With HSE, we obtain for F substituting for O (site 1 of 3) in NaH3N2C2O3 (P21/m) (1 in 12) a substitution energy of -0.1 eV.

With r²SCAN, we obtain for gallium at the titanium position (GaTi) in δ-TiN (substituted fraction x = 1/16) a lattice constant a of 4.242 Å, a mean distance from the doped site to its 6 nearest neighbours of 2.096 Å and a change in volume per atom of 0.132 %.

Calculations on Mg substituting for Cu in stannite Cu2HgSnSe4 (I-42m) (1 in 8) with r2SCAN+rVV10+SOC yield a substitution energy of -1.5 eV.

With PET-OMat-S (machine-learned potential), we obtain for a neutral Ni vacancy in MnNi2Zn (Fm-3m) (32-atom cell, from the pure elements) a formation energy of 1.1 eV.

With r2SCAN+SOC, we obtain for neutral antisite titanium on the silicon sublattice (TiSi) (next to 2 Ir and 7 Ti) in Ti$_3$Ir$_2$Si$_3$ (Cmcm, No. 63) (pure-element reservoirs, 48-atom supercell) (remark: doubtful: it includes the strain energy of another functional's geometry) a formation energy of 2.0 eV.

Calculations on MgVGaO₄ (No. 74) with LDA yield a density of states within about 0.4 eV of the Fermi level of 0.387 states/eV per atom, a spin polarisation near the Fermi level of 86.66 % and a largest spin moment on one atom of 1.722 μB.

Calculations on a (010)-oriented PbCuF$_4$ surface (C2/m, No. 12) (thickness t = 11.5 Å) with LDA+U yield a largest spin moment on one atom of 0.744 μB.

With HSE, we obtain for a (11$\bar{2}$0)-oriented Hf$_2$ZrNbN$_4$ surface (R$\bar{3}$m, No. 166) (thickness t = 6.3 Å) a work function of 2.9 eV.

Calculations on the (110) surface of Ti3Se4 (C2/m) (10.0 Å film) with HSE yield a density of states within about 0.2 eV of the Fermi level of 0.286 states/eV per atom.

Calculations on Ag$_2$GaAl$_6$ (C2/m, No. 12) with r2SCAN-L yield a density of states within about 0.2 eV of the Fermi level of 0.346 states/eV per atom.

With GGA-PBEsol, we obtain for ZrMoO$_4$ (Cmmm, No. 65) a density of states within about 0.4 eV of the Fermi level of 0.365 states/eV per atom, a spin polarisation near the Fermi level of 87.20 % and a largest spin moment on one atom of 1.228 μB.

Calculations on a (110)-oriented Ni$_5$Ge surface (Cmme, No. 67) (thickness t = 6.0 Å) with AM05 (remark: doubtful: it includes the strain energy of another functional's geometry) yield a surface energy of 2.2 J/m2.

With GGA-PBEsol, we obtain for the (11-20) surface of CoAu3Al6 (P3m1) (4.2 Å film) a surface energy of 1.3 J/m2.

With r2SCAN+SOC, we obtain for Ni$_7$GeSb$_2$P$_2$ (I4/mmm, No. 139) a density of states within about 0.4 eV of the Fermi level of 0.422 states/eV per atom.

With rVV10, we obtain for SnPtSe$_4$ (P$\bar{3}$m1, No. 164) a lattice constant a of 3.878 Å and a lattice constant c of 22.30 Å.

With TM, we obtain for Ru$_3$CuAl$_2$ (P$\bar{3}$m1, No. 164) (remark: doubtful: it includes the strain energy of another functional's geometry) a formation energy of -0.3 eV/atom.

Calculations on Rh3NiAl2 (P4/mmm) with PBEsol+DMFT yield a largest lasting moment of a d shell in the paramagnet of 0.670 μB, a largest instantaneous moment of a d shell of 1.167 μB and a mass enhancement of the quasiparticles of 1.958.

Calculations on BaLaAuTe$_3$ (Cmcm, No. 63) with HSEsol yield a computed widest gap near the Fermi level of 1.434 eV and a computed gap between filled and empty levels of 1.434 eV.

With HSE, we obtain for the (100) surface of Mn5Ge (Cmmm) (5.6 Å film) (remark: doubtful) a work function of 4.1 eV.

Calculations on a neutral Ga interstitial in In2GaAlP4 (Amm2) (32-atom cell, from the pure elements) with GGA-PBEsol yield a formation energy of 3.0 eV.

Calculations on a neutral hydrogen interstitial defect (H$_\text{i}$) in cabriite (Pd$_2$CuSn) (pure-element reservoirs, 32-atom supercell) with r²SCAN yield a formation energy of 0.1 eV.

Calculations on a (11$\bar{2}$0)-oriented CuFeSb surface (R3m, No. 160) (thickness t = 8.1 Å) with HSE yield a computed band gap of 0.0 eV.

With N12, we obtain for the (11-20) surface of ZnAlAsS (R3m) (3.9 Å film) an ionization potential of 5.6 eV.

Calculations on a (11$\bar{2}$0)-oriented ordered Mg$_{1.5}$Zn$_{1.5}$La surface (R3m, No. 160) (thickness t = 12.5 Å) with r2SCAN+SOC (remark: doubtful: it includes the strain energy of another functional's geometry) yield a surface energy of 1.0 J/m2.

With r2SCAN+SOC, we obtain for a (001)-oriented YNi$_4$Sn$_6$ surface (I$\bar{4}$2m, No. 121) (thickness t = 9.3 Å) a density of states within about 0.2 eV of the Fermi level of 0.563 states/eV per atom.

With PBEsol+DMFT, we obtain for titanium at the ruthenium position (TiRu) in fcc RuH (substituted fraction x = 1/16) a largest lasting moment of a d shell in the paramagnet of 0.162 μB and a largest instantaneous moment of a d shell of 1.578 μB.

With mBEEF, we obtain for NdRh₂P₂ (No. 129) (remark: doubtful: the cell isn't fully relaxed) a magnetic moment of 0.7 μB/atom.

With r²SCAN, we obtain for AuAsTe (P2$_1$/c, No. 14) a density of states within about 0.4 eV of the Fermi level of 0.236 states/eV per atom.

With GAM, we obtain for the (11-20) surface of ZrTiB4 (P6/mmm) (7.7 Å film) (remark: doubtful: it includes the strain energy of another functional's geometry) a surface energy of 4.4 J/m2.

With HSEsol, we obtain for carbon at the nitrogen position (CN) in HfMoN (P3m1, No. 156) (substituted fraction x = 1/9) a density of states within about 0.4 eV of the Fermi level of 0.275 states/eV per atom.

Calculations on tungsten at the indium position (WIn) in YInO$_3$ (P6$_3$cm, No. 185) (substituted fraction x = 1/6) with N12 yield a net spin moment of the cell of 0.918 μB and a largest spin moment on one atom of 0.591 μB.

Calculations on zinc at the cobalt position (ZnCo) in Co$_2$FeAl (Fm$\bar{3}$m, No. 225) (substituted fraction x = 1/16) with HSE yield a density of states within about 0.4 eV of the Fermi level of 0.211 states/eV per atom, a spin polarisation near the Fermi level of 26.79 % and a largest spin moment on one atom of 3.238 μB.